Calculated properties

compound  symmetry  system  theory  remark  theoretical bandgap energy [eV]  lab value
TiZr2S5Se  Cm, No. 8  -  TM  -  0.6  -
C4H6As10  P21/c, No. 14  -  HSE06+D3(BJ)  -  0.7  -
CaAuBi  P63/mmc, No. 194  external pressure of 2 GPa  DFT-LDA  -  0.0  -
RbAg2TlSe2  P-3m1, No. 164  P-3m1-type order, 62% pairs of dissimilar atoms  HSE06 hybrid DFT  -  1.2  -
CsLaCdTe3  Cmcm, No. 63  +1.5% [100] uniaxial strain  HSE06 hybrid DFT  -  2.5  -
Ag5FCl4  I4/mmm, No. 139  -  optB86b-vdW  -  0.3  -
ordered Hf0.25Zr0.5Ti0.25O2  C222, No. 21  biaxially strained by -3% in the (010) plane  GW (G₀W₀@r²SCAN)  -  5.4  -
Hf6MoSi  Pm-3, No. 200  -  DFT-LDA  -  0.0  -
Hf2TiNi4Ge4  Immm  -  HISS  -  0.0  -
CaHfN2  Imma  P-1 order  r2SCAN meta-GGA  -  0.0  -
Ga2Al4N3As3  Cm  -2% uniaxial strain along [010]  DFT (PBEsol)  -  0.0  -
Pb2CdSnTe4  Cmme, No. 67  -  HSE06 hybrid DFT  -  0.0  -
KNiGaF6  P312  spins 120° spiral  HSE06 hybrid DFT  -  6.6  -
NbCr3Al2C2  P3m1, No. 156  biaxially strained by -2% in the (0001) plane  HSE06 hybrid DFT  -  0.0  -
tetragonal zircon BiVO4  -  +2.4% biaxial strain in (001), no Poisson relaxation  r2SCAN meta-GGA  -  3.1  -
YIn2AlN4  I4/mmm, No. 139  -  HSE06 hybrid DFT  -  1.2  -
LaRuAuGa2  P4/nmm, No. 129  -  HSE06 hybrid DFT  -  0.0  -
ordered Mg0.2Cd0.4Hg0.4Se  Imm2, No. 44  -  B3PW91  -  1.2  -
Ga3As2Sb  Immm  -  HSE06 hybrid DFT  -  0.0  -
ordered Zr0.2Ti0.8Se2  P-3m1, No. 164  external pressure of 1 GPa  HISS  doubtful  0.4  -
PbZrO3  Pbam, No. 55  -  evGW0@r²SCAN  -  3.8  -
BaSrHgSn  F-43m, No. 216  -  r2SCAN meta-GGA  -  0.3  -
Cu2HgSiSe2Te2  C2, No. 5  -  PBEsol+D3  doubtful: the gap is so narrow that the bands may be crossed or inverted  0.1  -
Cd4Pb3S6Se  R3m, No. 160  in the Cd4Hg3S6Se lattice  r2SCAN meta-GGA  -  1.0  -
Ca3CuN2O  P4/mmm, No. 123  +3% [001] uniaxial strain  HSE06 hybrid DFT  -  0.0  -
Bi2Te3-type In2Te3  -  applied [1-100]–[11-20] shear of +6.75%  HSE06+D3(BJ)  -  0.0  unstrained In2Te3 (α, F-43m): band gap = 1.1 eV (298 K)
ordered TiTa0.5Nb0.5Co2Al2  Cm, No. 8  +3% biaxial strain in (001), no Poisson relaxation  r2SCAN meta-GGA  -  0.0  -
ordered Ba1.5Sr0.5SnO3  P-3m1, No. 164  -  DD-RSH-CAM+SOC  -  3.4  -
HfTeSe4  C2/m, No. 12  -  GW (G₀W₀@HSE06)  -  1.1  -
CeNiAlGa3  Cmcm  on the lattice of CeNiAlSi3  optB88-vdW+SOC  -  0.0  -
W5TiNi2  P-4m2, No. 115  -  HSEsol  -  0.0  -
β-O  -  biaxially strained by +2% in the (0001) plane  HSEsol  -  4.3  -